First-principles data

MnCr₅ (Cmmm) was studied in DFT (PBEsol), where its formation energy equals 0.01 eV/atom.
Within r2SCAN meta-GGA, Sc2Au2Cd3 (R-3m) (-1.2% biaxial strain in the (0001) plane) is found to have a density of states within about 0.2 eV of the Fermi level of 0.419 states/eV per atom, an energy relative to the unstrained cell of 3.828 meV/atom and a mean in-plane stress, positive in tension of -2.330 GPa.
ZnAg₂SiS₄ (I4̄) was studied in mTASK, where its theoretical smallest direct gap equals 3.438 eV. As measured, ZnAg2SiS4 (Pc) has an optical gap of 3.28 eV.
C₃H₉ClSn (P2₁/m) (at 4 GPa) was studied in rev-vdW-DF2, where its theoretical band gap equals 4.93 eV.
Within MACE-MPA-0 (machine-learned potential), In₃BSb₄ (Amm2) (remark: without LO-TO splitting) is found to have a highest zone-center phonon frequency of 404 cm-1.
TiMn₂Ag₂Se₆ (P3̄1m) was studied in DFT (PBEsol), where its volume equals 20.1 Å³/atom.
FeAl₂V (Cmme) was studied in r2SCAN meta-GGA, where its density of states within about 0.4 eV of the Fermi level equals 0.870 states/eV per atom.
Within PET-OMat-S (machine-learned potential), PtZr₃Hf₃Sb₂ (P6̄2m) (-1% biaxial strain in the (11-20) plane) is found to have a volume of 21.5 Å³/atom.
RuCaSrH₆ (F4̄3m) was studied in DFT-LDA, where its mean electron effective mass equals 0.68 m_e.
Ba2IrAu (R3m) was studied in DFT-LDA (remark: doubtful: the average over energy may be far from the value at the Fermi level itself, and can even change the other way), where its density of states within about 0.2 eV of the Fermi level equals 0.725 states/eV per atom.
Within GW (G₀W₀@r²SCAN), orthorhombic germanium monoselenide (+1.5% uniaxial strain along [010]) is found to have a theoretical band gap of 1.37 eV. As measured, unstrained GeSe (Pnma) has a band gap of 1.08 eV (indirect).
TiN2O6F2 (P-3m1) was studied in rev-vdW-DF2, where its mean electron effective mass equals 0.93 m_e.
La2Sn2O7 (Fd-3m) (+0.75% shear strain between [001] and [110]) was studied in PBE0, where its theoretical smallest direct gap equals 5.194 eV. In the lab, unstrained La2Sn2O7 (pyrochlore, Fd-3m) shows a band gap of 4.3 eV.
Sr2BiI (P4/mmm) was studied in HSE06 hybrid DFT (remark: doubtful: it includes the strain energy of another functional's geometry), where its formation energy equals -1.36 eV/atom.
GaNiKF₆ (P312) (spins 120° spiral) was studied in HSEsol (remark: doubtful: the k-mesh, or the interpolation on it, may be too coarse), where its energy relative to the parallel start equals -0.459 meV per Ni atom.
Within DFT (PBEsol), Zr₄NO (P4̄2₁m) is found to have a volume of 15.7 Å³/atom.
ZnFe2Se4 (C2/m) was studied in optB88-vdW, where its density of states within about 0.2 eV of the Fermi level equals 0.502 states/eV per atom, its spin polarisation near the Fermi level equals 11.20 % and its largest spin moment on one atom equals 0.953 μB.
Within r²SCAN+rVV10, NbBiSn₂O₆ (R3) (+1.5% uniaxial strain along [11-20]) is found to have a lattice constant c of 19.59 Å, a density of 6.000 g/cm³, a mean distance to the nearest neighbour of 2.063 Å, a shortest distance from O to its first shell of neighbours of 1.982 Å, a longest distance from O to its first shell of neighbours of 2.362 Å and a mean transverse strain of -0.597 %.
Within r2SCAN meta-GGA, BiPd₄InSb₂ (Cm) (Cm order) is found to have a volume of 20.9 Å³/atom.
Ti₂TaC (Cmmm) was studied in PET-OMat-S (machine-learned potential) (remark: without LO-TO splitting), where its highest zone-center phonon frequency equals 670 cm-1.
ZnMgSe₂ (P3m1) was studied in DFT-LDA, where its volume equals 23.4 Å³/atom.
Within DFT (PBEsol), Pb₂TeS (P4/mmm) is found to have a lowest optical phonon at the zone centre (negative if imaginary) of -69.95 cm⁻¹.
Pb₄S₂SeTe (R3̄m) (R-3m order with 20% unlike pairs) was studied in r2SCAN meta-GGA, where its hole mass (harmonic mean over directions) equals 0.166 m_e and its energy relative to the R-3m order with 40% unlike pairs equals 0.299 meV/atom.
Within PET-OMat-S+D3(BJ) (machine-learned potential), GaTlSSe (P3m1) (+1.5% uniaxial strain along [1-100]) is found to have a volume of 25.6 Å³/atom.